Simulation summary

| Formula | Symmetry | Case | Method | Remark | net spin moment [Bohr magnetons per atom] |
|---|---|---|---|---|---|
| FeW | P4/mmm | 3 + 3 superlattice | RPBE | - | 1.0 |
| Fe₂NiPt | No. 123 | superlattice with 2/2 periodicity | PBE | doubtful | 1.6 |
| FePdNiPt | P4/mmm | 2 + 2 superlattice | PBEsol | - | 1.1 |
| Se₄SnV | No. 10 | - | PBE+D3(BJ) | - | 0.1 |
| Te₂V | - | two-dimensional structure, bilayer, 0° twist, Te over deeper-lying Te | LDA | - | 0.0 |
| FeCo3 | Pmm2 | - | optB86b-vdW | - | 1.8 |
| MnSSe | P2/m | - | LDA (VWN) | - | 0.9 |
| S₂V | - | two-dimensional structure, bilayer, 180° twist, S on top of V | LDA | - | 0.0 |
| CeCuP₂Zn | No. 156 | - | LDA | - | 0.2 |
| Fe₂Pd | No. 139 | - | RPBE | - | 2.0 |
| CoCu₄IrNi₂ | No. 6 | superlattice with 1/1 periodicity | LDA | - | 0.3 |
| B₄CoFe₂Ni | No. 6 | superlattice with 1/1 periodicity | TPSS | - | 0.2 |